LC-ωPBE-D3(BJ)/SMD//B3LYP-D4 gives the combined attack of HF and H$_{3}$O⁺ on a Ge(OH)F$_{2}$-OGe(OH)$_{3}$ cluster representing GeO$_{2}$ with Ge–O bond rupture in aqueous medium (microsolvated by 3 additional H2O, c(preassociated etchant) = 1 mol/L, associative path) (remark: this method missed its lab check; the change with temperature is unreliable) a log10 of the pseudo-first-order Eyring rate constant per bond in s⁻¹ at 80 °C and 1 mol/L preassociated etchant of 6.6. r2SCAN-D4/SMD//B3LYP-D4 predicts that the oxidation of the Si–Ge bond in Si(OSiH$_{3}$)$_{3}$-GeH$_{3}$ (a cluster model of native-oxide-covered SiGe) by aqueous peracetic acid (microsolvated by 3 additional H2O, c(etchant) = 1 mol/L, oxidation in multiple steps) (remark: this method missed its lab check; the change with temperature is unreliable; ωB97M-V's barriers for Ge and SiGe are far above those from measured etch rates) has a log₁₀(k$_{TST}$/s⁻¹) per bond (80 °C, [etchant] = 1 M) of 2.2. DLPNO-CCSD(T)/CBS//B3LYP-D4 plus ωB97M-V/SMD solvation predicts that the aqueous cleavage of the Si-N bond of Si(NH2)3-NH2 (a cluster model of silicon nitride) by H2O2 (keeping its O-O bond) (3 additional explicit water molecules, 1 M etchant, associative mechanism) (remark: this method missed its lab check; the change with temperature is unreliable; ωB97M-V's Si-N barriers are far below those from measured etch rates) has a log₁₀(k$_{TST}$/s⁻¹) per bond (80 °C, [etchant] = 1 M) of 2.7. r2SCAN-D4/SMD//B3LYP-D4 gives aqueous Ga-Sb scission with HF as the etching species (GaCl$_{2}$(H$_{2}$O)-SbH$_{2}$ cluster for GaSb) (with 3 extra explicit water molecules and 1 M etchant, route where the new group first attaches to the metal) (remark: this method missed its lab check; the change with temperature is unreliable; the metal has fewer neighbors than in many solids, so may react far more easily than its film; the metal may hold too few waters; ωB97M-V's barriers on metals are below measured ones) a log₁₀(k$_{TST}$/s⁻¹) per bond (80 °C, [etchant] = 1 M) of 1.5. DLPNO-CCSD(T)/CBS//B3LYP-D4 plus ωB97M-V/SMD solvation gives the aqueous cleavage of the Si-C bond of Si(OH)3-CH3 (a cluster model of a low-k organosilicate) by water (3 further explicit waters, in pure water, associative path) (remark: this method missed its lab check; the change with temperature is unreliable) a log10 of the Eyring rate constant per bond (s⁻¹) in pure water at 80 °C of -21.2 and a log10 of the Eyring rate constant per bond (s⁻¹) in pure water at 160 °C of -16.7. LC-ωPBE-D3(BJ)/SMD//B3LYP-D4 predicts that the aqueous cleavage of the Si-Br bond of Si(SiH3)3-Br (a cluster model of silicon after a halogen's etch) by water (helped by NH4⁺) (3 additional explicit water molecules, 1 M etchant, associative mechanism) (remark: this method missed its lab check; the change with temperature is unreliable) has a log₁₀(k$_{TST}$/s⁻¹) per bond (80 °C, [etchant] = 1 M) of 5.7. r2SCAN-D4/SMD//B3LYP-D4 gives the aqueous oxidation of the Ge-Ge bond of GeF3-GeH3 (a cluster model of germanium) by HO2⁻ (3 further explicit waters, etchant at 1 mol/L, multistep oxidation) (remark: this method missed its lab check; the change with temperature is unreliable; ωB97M-V's barriers for Ge and SiGe are far above those from measured etch rates) a log₁₀(k$_{TST}$/s⁻¹) per bond (80 °C, [etchant] = 1 M) of 0.9. PBE0-D3(BJ)/SMD//B3LYP-D4 gives the aqueous cleavage of the Si-N bond of Si(NH2)(OH)2-N(SiH3)2 (a cluster model of silicon nitride) by OH⁻ (3 further explicit waters, etchant at 1 mol/L, associative path) (remark: this method missed its lab check; the change with temperature is unreliable; ωB97M-V's Si-N barriers are far below those from measured etch rates) a log₁₀(k$_{TST}$/s⁻¹) per bond (80 °C, [etchant] = 1 M) of 4.4. LC-ωPBE-D3(BJ)/SMD//B3LYP-D4 gives the aqueous cleavage of the Zn-O bond of Zn(OH)(H2O)2-OIn(OH)2(H2O) (a cluster model of an oxide of In, Ga, Zn or Sn, such as IGZO or ITO) by F⁻ (with 3 extra explicit water molecules and 1 M etchant, route where the new group first attaches to the metal) (remark: this method missed its lab check; the change with temperature is unreliable; the metal has fewer neighbors than in many solids, so may react far more easily than its film; the metal may hold too few waters; ωB97M-V's barriers on metals are below measured ones; forms with a further bridge, which can be much lower, were left out) a log₁₀(k$_{TST}$/s⁻¹) per bond (80 °C, [etchant] = 1 M) of 5.3. PBE0-D3(BJ)/SMD//B3LYP-D4 gives the reaction in water in which HF, acting with acetic acid, cleaves the Si–O bond of a Si(OSiH$_{3}$)(OH)$_{2}$-OSiH$_{3}$ cluster used to model SiO$_{2}$ (microsolvated by 3 additional H2O, c(preassociated etchant) = 1 mol/L, associative path) (remark: this method missed its lab check; the change with temperature is unreliable) a log10 of the pseudo-first-order Eyring rate constant per bond in s⁻¹ at 80 °C and 1 mol/L preassociated etchant of 2.6. ωB97M-V/C-PCM//B3LYP-D4 gives the aqueous cleavage of the Si-H bond of SiH(SiH3)2-H (a cluster model of silicon) by F⁻ (3 further explicit waters, etchant at 1 mol/L, associative path) (remark: this method missed its lab check; the change with temperature is unreliable) a log₁₀(k$_{TST}$/s⁻¹) per bond (80 °C, [etchant] = 1 M) of -5.6. LC-ωPBE-D3(BJ)/SMD//B3LYP-D4 predicts that the aqueous cleavage of the Si-O bond of Si(OSiH3)2Cl-OSiH3 (a cluster model of SiO2) by H3PO4 (3 further explicit waters, etchant at 1 mol/L, associative path) (remark: this method missed its lab check; the change with temperature is unreliable) has a log₁₀(k$_{TST}$/s⁻¹) per bond (80 °C, [etchant] = 1 M) of 0.1 and a log₁₀(k$_{TST}$/s⁻¹) per bond (160 °C, [etchant] = 1 M) of 0.2.